compound & system & theory & remark & result \\
\hline
abstraction WF$_5$(g) + H(g) → WF$_4$(g) + HF(g) & - & r2SCAN-D4//ωB97X-D3(BJ) & the same calculation in ωB97M-V missed its lab check on activation energies; spin-contaminated; strong spin-orbit coupling is left out & H(TS) − H(separated reactants) at 298 K on the singlet (S = 0) surface 29.9 kJ mol⁻¹ \\
gas-phase reaction SiMeCl3 + HF → SiMeFCl2 + HCl & - & r2SCAN-D4//PBE0-D3(BJ) & not checked against measurements; the barrier from the reactants' complex may be much higher & one-step activation enthalpy at 298 K relative to the separated reactants 102.2 kJ mol⁻¹ \\
the gas-phase protolysis MoO2I2 + CH3OH → MoO2(CH3O)I + HI & - & ωB97M-V//ωB97X-D3(BJ) & this method missed its lab check on activation energies & H(TS) − H(separated reactants) at 298 K on the singlet (S = 0) surface 39.1 kJ mol⁻¹ \\
gas-phase reaction GeH$_4$ + CH$_3$OH → GeH$_3$OCH$_3$ + H$_2$ & - & ωB97M-V//ωB97X-D3(BJ) & this method missed its lab check on activation energies & H(TS) − H(separated reactants) at 298 K on the singlet (S = 0) surface 174.1 kJ mol⁻¹ \\
gas-phase reaction InCl2(OMe) → InHCl2 + HCHO & - & CCSD(T)//PBE0-D3(BJ) & not checked against measurements & ΔH‡_298K for a single step 140.0 kJ mol⁻¹ \\
gas-phase reaction H2O + cyclo[OSiH2OSiH2OSiH2OSiH2] → HOSiH2OSiH2OSiH2OSiH2OH & second reactant: a molecular model of a siloxane ring of four Si; surface modeled: silica & CCSD(T)//ωB97X-D3(BJ) & not checked against measurements & H(TS) − H(separated reactants) at 298 K on the singlet (S = 0) surface 113.4 kJ mol⁻¹ \\
gas-phase reaction Al(nPr)3 → AlH(nPr)2 + propene & - & r2SCAN-D4//PBE0-D3(BJ) & the same calculation in ωB97M-V missed its lab check; the saddle lies below the separated products & ΔH‡_298K for a single step 97.9 kJ mol⁻¹ \\
gas-phase reaction Co(CH$_2$CHCH$_2$)(CO)$_3$ + HCOOH → Co(HCOO)(CO)$_3$ + CH$_3$CHCH$_2$ & - & r2SCAN-D4//ωB97X-D3(BJ) & the same calculation in ωB97M-V missed its lab check on activation energies & H(TS) − H(separated reactants) at 298 K on the singlet (S = 0) surface 106.6 kJ mol⁻¹ \\
gas-phase reaction Ga(CH$_3$)$_3$ + CH$_3$OH → Ga(CH$_3$O)(CH$_3$)$_2$ + CH$_4$ & - & PW6B95-D3(BJ)//ωB97X-D3(BJ) & the same calculation in ωB97M-V missed its lab check on activation energies & H(TS) − H(separated reactants) at 298 K on the singlet (S = 0) surface 34.1 kJ mol⁻¹ \\
gas-phase reaction Hf(CH3)2Cp2 + SiCl(OSiH3)3 → Hf(CH3)Cp2Cl + Si(CH3)(OSiH3)3 & second reactant: a molecular model of a chloride; surface modeled: silica & ωB97M-V//ωB97X-D3(BJ) & not checked against measurements; part of the path wasn't followed, so the barrier may be higher & H(TS) − H(separated reactants) at 298 K on the singlet (S = 0) surface 106.9 kJ mol⁻¹ \\
gas-phase reaction Si(vinyl)(NMe2)3 → SiH(NMe2)3 + C2H2 & - & CCSD(T)//PBE0-D3(BJ) & not checked against measurements & ΔH‡_298K for a single step 369.9 kJ mol⁻¹ \\
gas-phase reaction InH2(vinyl) → InH + C2H4 & - & ωB97M(2)//PBE0-D3(BJ) & not checked against measurements & ΔH‡_298K for a single step 230.4 kJ mol⁻¹ \\
gas-phase reaction GeCl$_4$ + HCOOH → GeCl$_3$OCHO + HCl & - & ωB97M-V//ωB97X-D3(BJ) & this method missed its lab check on activation energies & H(TS) − H(separated reactants) at 298 K on the singlet (S = 0) surface 71.6 kJ mol⁻¹ \\
gas-phase reaction SnH3(OtBu) → SnH2 + tBuOH & - & CCSD(T)//PBE0-D3(BJ) & not checked against measurements & ΔH‡_298K for a single step 190.8 kJ mol⁻¹ \\